At the r²SCAN level, TiVW₄ (C2/m, no. 12) shows a Ti 3d orbital occupancy per atom of 2.9, a DOS-weighted average of E − E_F over occupied Ti 3d states of -1.73 eV, a V 3d orbital occupancy per atom of 3.9, a DOS-weighted average of E − E_F over occupied V 3d states of -1.53 eV, a W 5d orbital occupancy per atom of 5.0 and a DOS-weighted average of E − E_F over occupied W 5d states of -2.45 eV. At the r2SCAN+rVV10 level, Al₂SnOCl₆ (P2₁/c, no. 14) shows a first-order pressure coefficient of the electronic gap of -31.4 meV/GPa, a theoretical hydrostatic deformation potential of the gap (dE_g/dlnV) of 0.38 eV and a bulk modulus of 12.1 GPa. At the r²SCAN level, Ba₃Pd₈Bi (R3m, no. 160) shows a Fermi-level DOS projected onto Ba 5d orbitals (per eV per Ba atom) of 0.26, a Fermi-level DOS projected onto Pd 4d orbitals (per eV per Pd atom) of 0.53, a Fermi-level DOS projected onto Bi 6s orbitals (per eV per Bi atom) of 0.022 and a Fermi-level DOS projected onto Bi 6p orbitals (per eV per Bi atom) of 1.34. According to r²SCAN, LaPd2Al3 (P6/mmm) has an imaginary part of the dielectric constant due to interband transitions at 0.5 eV of 23, an imaginary part of the dielectric constant due to interband transitions at 0.75 eV of 15, an imaginary part of the dielectric constant due to interband transitions at 1 eV of 15, an imaginary part of the dielectric constant due to interband transitions at 1.25 eV of 14, an imaginary part of the dielectric constant due to interband transitions at 1.5 eV of 14 and an imaginary part of the dielectric constant due to interband transitions at 2 eV of 16.